crystal, space group, method, result
GaSCl, "Pmn21, #31", r2SCAN+rVV10, gallium phonon band centre 187 1/cm; sulfur phonon band centre 280 1/cm; chlorine phonon band centre 172 1/cm
MgGeP2, "I-42d, #122", r²SCAN, magnesium phonon band centre 248 1/cm; germanium phonon band centre 192 1/cm; phosphorus phonon band centre 288 1/cm
A15 Zr3Sn, -, r²SCAN, zirconium phonon band centre 129 1/cm; tin phonon band centre 120 1/cm
Ag2Ga2Te3S, "C2, #5", r2SCAN+rVV10, silver phonon band centre 76 1/cm; gallium phonon band centre 165 1/cm; tellurium phonon band centre 114 1/cm; sulfur phonon band centre 252 1/cm
In4Se3, "Pnnm, #58", r2SCAN+rVV10, indium phonon band centre 96 1/cm; selenium phonon band centre 126 1/cm
Mg3Ta2O8, "Cmce, #64", r²SCAN, magnesium phonon band centre 319 1/cm; tantalum phonon band centre 188 1/cm; oxygen phonon band centre 467 1/cm
Mg2SnGeN4, "Pmn21, #31", r²SCAN, magnesium phonon band centre 339 1/cm; tin phonon band centre 188 1/cm; germanium phonon band centre 273 1/cm; nitrogen phonon band centre 553 1/cm
NbO2, "P21/c, #14", r²SCAN, niobium phonon band centre 239 1/cm; oxygen phonon band centre 429 1/cm
HgZn2Se3, Cc, r2SCAN+rVV10, mercury phonon band centre 61 1/cm; zinc phonon band centre 145 1/cm; selenium phonon band centre 158 1/cm
CaPdSeO6, P312, r²SCAN, calcium phonon band centre 204 1/cm; palladium phonon band centre 276 1/cm; selenium phonon band centre 320 1/cm; oxygen phonon band centre 484 1/cm
Bi4Ru2O11, "P-1, #2", r²SCAN, bismuth phonon band centre 100 1/cm; ruthenium phonon band centre 254 1/cm; oxygen phonon band centre 382 1/cm
PtSiSb, "Pbca, #61", r²SCAN, platinum phonon band centre 130 1/cm; silicon phonon band centre 320 1/cm; antimony phonon band centre 147 1/cm